Simulation summary

- IrWO4 (P-6m2, #187): vdW-DF-C09 density of states within about 0.2 eV of the Fermi energy 0.976 states/eV per atom
- NiPdSi (P-62m, #189), (11-20)-plane biaxial strain: +1%: DFT (PBE) density of states within about 0.2 eV of the Fermi energy 0.253 states/eV per atom, total energy per atom referenced to zero strain 1.856 meV/atom, mean in-plane normal stress in the tension-positive convention 2.158 GPa